First-principles data

a C dangling bond (backed by three Si) with added H near the interface of SiO2 on the polar faces of 4H-SiC (model 4), 0.9 Å into the 4H-SiC from interface 2, the C face, (000-1), of 4H-SiC against SiO2
functional: DFT (r2SCAN)
remark: one site in one model; a lower structure may be missing; the same calculation in HSE06 missed its lab check
energy gained by moving H from an interstitial site 7.2 Å into 4H-SiC to the bound site, E_F at the valence-band edge of 4H-SiC: 3.15 eV
energy to release H into an interstitial site 7.2 Å into 4H-SiC, Fermi level mid-gap in 4H-SiC: 4.30 eV
dissociation energy to interstitial H 7.2 Å inside the 4H-SiC, Fermi level at the bottom of the 4H-SiC conduction band: 1.81 eV